| Compound | Space group | Method | Remark | net spin moment [μB per atom] |
|---|---|---|---|---|
| LiSrAs | Pnma | HSE06+D3 | - | 0.00 |
| KSnBr2F | Imm2 | r²SCAN+rVV10 | - | 0.00 |
| MgCuAl | Imma, orthorhombic | r²SCAN | - | 0.00 |
| Cu2Ga2Te3S | C2, monoclinic | r²SCAN+rVV10 | - | 0.00 |
| Zr3Nb2Ge3B | P-1, triclinic | r²SCAN | - | 0.00 |
| BaLu2S4 | P2/m | r²SCAN | - | 0.00 |
| LuCo2Be3 | P6/mmm, hexagonal | r²SCAN | - | 0.00 |
| Na2ZrBr6 | P-31m, trigonal | r²SCAN+rVV10 | - | 0.00 |
| V2O5 | P21/m | r²SCAN+rVV10 | - | 0.00 |
| CaMg2Cu2 | I4/mmm, tetragonal | r²SCAN | - | 0.00 |
| PbGeSe2 | R3m, rhombohedral | r²SCAN+rVV10 | - | 0.00 |
| CrSe | P42/mmc | r²SCAN+rVV10 | - | 2.00 |
| TcP | P63/mmc, hexagonal | r²SCAN | - | 0.00 |
| TaOI2 | C2/m, monoclinic | r²SCAN+rVV10 | - | 0.00 |
| ZnSb2 | I4122, tetragonal | r²SCAN+rVV10 | - | 0.00 |
| TiPtSi | Pnma, orthorhombic | r²SCAN | - | 0.00 |
| Li2UCl6 | P-31m, trigonal | r²SCAN | the magnetic order is undecided | 0.22 |
| CaPt2Al2 | P4/nmm, tetragonal | r²SCAN+rVV10 | - | 0.00 |
| Ta2Pt2GaAl | P-4m2 | HSE06 | - | 0.00 |
| 1T-GeTe2 | - | r²SCAN+D4 | - | 0.00 |
| LiMoZn6 | Fm-3m, cubic | r²SCAN | - | 0.00 |
| V3IrBe4 | Im-3m, cubic | r²SCAN | - | 0.10 |
| Ga7Sb5Se2I2 | Imm2, orthorhombic | r²SCAN+rVV10 | - | 0.00 |
| K2NaInP2 | Ibam, orthorhombic | r²SCAN+rVV10 | - | 0.00 |